{"formula": "ordered Sr₀.₅Ca₀.₅F", "sg": "R3̄m, no. 166", "xc": "PBEsol", "mean density of states in a window of roughly ±0.2 eV centred on EF [states/eV per atom]": 0.244, "mean carrier speed at the Fermi energy [10⁵ m/s]": 2.722}
{"formula": "Co-Ni compound Co₂Ni", "sg": "I4/mmm, no. 139", "case": "(1 1 0) surface plane, 5.2 Å film", "xc": "PBEsol+DMFT", "largest long-lived d-shell local moment in the paramagnetic state [μ_B]": 1.437, "largest equal-time local magnetic moment of any d shell [μ_B]": 1.813, "QP mass enhancement": 3.559}
{"formula": "barium strontium scandium oxide (BaSr₂Sc₂O₆)", "sg": "I4/mmm, no. 139", "case": "(1 0 1) surface plane, 8.0 Å film", "xc": "HSEsol", "CBM depth below vacuum [eV]": 1.21}
{"formula": "Ge4 S6 Se1 Te1", "case": "freestanding sheet", "xc": "PBEsol", "remark": "doubtful", "ΔE_mix vs. isostructural 2D Ge₂S₃Se and 2D Ge₂S₃Te [meV/atom]": -0.561}
{"formula": "Sc-Hf-Au compound ScHfAu₄", "sg": "C2/m, no. 12", "case": "(0 1 0) surface plane, 8.8 Å film", "xc": "vdW-DF3-opt2", "work function φ [eV]": 4.38}
{"formula": "CaY4Rh5", "sg": "P4/mmm", "case": "(101) surface, 10.0 Å film", "xc": "r2SCAN", "computed VBM–CBM gap [eV]": 0.00}
{"formula": "Mo-Ir compound MoIr₅", "sg": "C2/m, no. 12", "case": "(1 0 0) surface plane, 12.2 Å film", "xc": "r²SCAN+SOC", "mean density of states in a window of roughly ±0.2 eV centred on EF [states/eV per atom]": 0.960}
{"formula": "(112̄0)-oriented Cl6 K1 Mg1 Sb1 surface", "sg": "P312, no. 149", "case": "13.4 Å film", "xc": "HSE06", "computed VBM–CBM gap [eV]": 4.31}